Computed values

Compound & Symmetry & Theory & Result \\
\hline
ZnAlSbTe & R3m, no. 160 & a learned potential, at 300 K with vibrations, on a structure that the potential relaxed and DFT didn't & volume at 300 K from a machine-learned potential including vibrational effects 28.62 Å3/atom \\
intermetallic CsBaBi & Pnma, no. 62 & r2SCAN & ε$_{elec}$ from r2SCAN 6.89 \\
Mn5C2 & C2/c & r2SCAN+DMFT at 600 K with a fixed double counting & magnetic-ion PDOS normalized to the total DOS at the poorer DMFT gap edge (0 when the gap is absent or determined by a wide band) 0.00 % \\
Ag$_2$SeO$_4$ & Fddd, no. 70 & HSE06 & calculated band gap 2.07 eV \\